Ta2Se3 [P21/m] (+0.75% biaxial strain in the (100) plane) was studied in AM05, where its DOS within ~0.2 eV of EF equals 0.451 states/eV per atom.